Computed values

Calculations on Ti2RhAu3 (P4mm) with r2SCAN yield a formation energy of -0.56 eV/atom.
With MACE-MPA-0 (machine-learned potential), we obtain for BiInMnZr3Hf3 (P3) (2/2 superlattice) a formation energy of -0.22 eV/atom.
With PBEsol, we obtain for ScSmAs2 (R-3m) a formation energy of -1.32 eV/atom.
Calculations on TaTiNbMo3 (P2/c) (2 + 2 superlattice) with PET-MAD-S 1.6 (machine-learned potential) yield a formation energy of -0.11 eV/atom.
With PBEsol, we obtain for Co4AlNb (Pmma) (2/2 superlattice) a formation energy of -0.22 eV/atom.
With r2SCAN-L, we obtain for Li2RbTlTe2 (P4mm) (remark: doubtful: it includes the strain energy of another functional's geometry) a formation energy of -0.99 eV/atom.
With PBEsol, we obtain for MnNb2Zr (P4/mmm) a formation energy of 0.02 eV/atom.
Calculations on Cu2SrBaSi4 (Amm2) (1/1 superlattice) with MACE-MPA-0 (machine-learned potential) yield a formation energy of -0.31 eV/atom.
With r2SCAN, we obtain for MgHf2In (P4/mmm) a formation energy of -0.10 eV/atom.
Calculations on Cu2Cs2SSe (Amm2) with HSE06 yield a formation energy of -0.89 eV/atom.
With PBEsol, we obtain for LaCa2GeN (P4/mmm) a formation energy of -0.97 eV/atom.
With r2SCAN, we obtain for PtGeTe (P2_13) a formation energy of -0.49 eV/atom.
With PBEsol, we obtain for IrCoTi8 (P2_1/m) (2/2 superlattice) a formation energy of -0.31 eV/atom.
Calculations on VCa2O3 (P-3m1) with r2SCAN (remark: not the ground state) yield a formation energy of -2.85 eV/atom.
Calculations on ZnPdO2 (R-3m) with RPA@r2SCAN yield a formation energy of -0.79 eV/atom.
Calculations on KCsCAs2 (C2/m) (2/2 superlattice) with PET-OMAD-S (machine-learned potential) yield a formation energy of 0.08 eV/atom.